Calculated properties

Crystal  Case  Theory  Remark  ΔEB(Zn 2p) with respect to the pristine-film Zn average [eV]
amorphous In-Zn-O with In:Zn = 1:3  Zn atom (neighbours O at 1.95, 2.00, 2.14 and 2.19 Å; H at 1.65 Å; nearest metal Zn at 2.79 Å; 1.65 Å from the defect) at interstitial H (charge -1; as H on metal; nearest metals Zn at 1.7 Å, Zn at 1.8 Å, Zn at 2.4 Å, Zn at 3.0 Å and Zn at 3.3 Å)  LAK ΔSCF on r²SCAN geometries  not checked against measurements; a learned potential made the glass; it may ionize in a larger cell; usually not the lowest form at this charge; without the cell's charged background, about 0.2 eV higher per unit of positive charge  -0.81